Calculated properties

Formula	Case	Theory	Remark	E$_{rxn}$ (product vs. separated reactants) [eV]	Reaction energy ΔE, separated reactants → product, at the most favorable site found [eV]
bare Ru(0001) facet	reaction RuCp2 → Ru(C5H5)* + C5H5* (dissociative adsorption), cell cross-section 1.01 nm² parallel to the surface	RPBE//r²SCAN+rVV10	not checked against measurements	-0.64	-0.98